{"formula": "pristine Cu(111)", "case": "surface Cu atom (bonded to 9 Cu, and to C of the adsorbate; 0.1 Å above the adsorbate-free surface's top heavy atom; one of 3 alike) beside intact adsorbed CF, coverage 1.14 × 10¹⁴ cm⁻²", "xc": "r2SCAN+rVV10", "shortest bond length Cu-Cu [Å]": 2.49, "longest bond length Cu-Cu [Å]": 2.62, "bond length Cu-C (to the adsorbate) [Å]": 1.91}